Simulation summary

Compound & Case & Method & Remark & Transition level above valence band of amorphous In2O3 (+1/0) [eV] \\
\hline
N on O's site with added H near the interface of amorphous HfO2 on amorphous In2O3 & 2.3 Å into the amorphous In2O3 from interface 1 & HSE06 & one site in one model; a metastable level; the glass itself may hold the carrier; the passivant doesn't stay bonded at the defect; its depth differs with its charge; this method missed its lab check & 1.50 \\